Calculations on (Zn, Si)-codoped w-AlN with Zn on 25% and Si on 25% of cation sites (stress-free, one quasi-random Al24Zn12Si12N48 cell) with r2SCAN+rVV10 yield a static permittivity perpendicular to c (at fixed strain) of 8.91 and a static permittivity along c (at fixed strain) of 9.86.
Calculations on gaseous AsMe2(iPr) (name: isopropyldimethylarsine) with binary-encounter-Bethe (BEB) theory on Hartree-Fock orbitals with an ωB97M-V threshold (remark: not checked against measurements) yield a total electron-impact ionization cross section at 10 eV of 0.444 Å², a total electron-impact ionization cross section at 12 eV of 1.13 Å², a total electron-impact ionization cross section at 15 eV of 2.73 Å², a total electron-impact ionization cross section at 20 eV of 6.80 Å², a total electron-impact ionization cross section at 30 eV of 12.7 Å² and a total electron-impact ionization cross section at 50 eV of 17.3 Å².
Calculations on C at the Al position adjacent to a vacancy on the Al sublattice in α-Al2O3 in R-3c (charge +3, spin 5/2, about C1 symmetry, nucleus: Al with 6 O at 1.91 to 1.93 Å, part of the defect, 3.69 Å from the atom with the most spin) with r2SCAN on HSE06 geometries yield a quadrupole coupling eQVzz/h of ²⁷Al of 2.98 MHz and a net spin on the atom (in its Voronoi cell) of -0.001 electrons.
Calculations on the reaction cyclo[CH2CH2CH2CHCHCH]* → chd* + H* on Si-terminated C49-TiSi2(021) (axes a < c < b) (chd: 1,3-cyclohexadiene) with RPBE//rev-vdW-DF2 (remark: the surface itself rearranges) yield an activation barrier from the adsorbed reactant of 0.91 eV.
With BEEF-vdW on rescaled rev-vdW-DF2 geometries, we obtain for I in place of one Si atom 5.3 Å below the Si-terminated ZrSi2(021) surface (axes c < a < b) (remark: the same calculation in rev-vdW-DF2 missed its lab check on pure metals) a substitution energy (I taken from gaseous HI minus ½ H2, Si returned to solid Si) of 2.28 eV.
Calculations on off-center O on Al's site in Ni2Al3 in P-3m1 (the 1a Al site) with r2SCAN (remark: not checked against measurements) yield a formation energy relative to that of O's most stable site (extreme Ni-rich limit, where a native defect costs no energy) of 3.06 eV, a formation energy relative to that of O's most stable site (extreme Al-rich limit, where a native defect costs no energy) of 4.70 eV and a formation energy relative to that of O's most stable site (chemical potentials midway between their two extremes) of 3.88 eV.
Calculations on the gas-phase reaction AlBr3 → AlBr2 + Br with PBE0-D3(BJ) (remark: not checked against measurements) yield a reaction enthalpy at 298 K of 395.4 kJ/mol and a reaction entropy at 298 K and 1 bar of 142 J/(mol K).
Calculations on the ionizing collision of an electron with a free SiH3Cl molecule producing SiH2Cl + H⁺ + 2e with B2GP-PLYP-D3(BJ)//ωB97X-D3(BJ) (remark: not checked against measurements) yield a thermochemical threshold energy at 0 K of 17.39 eV.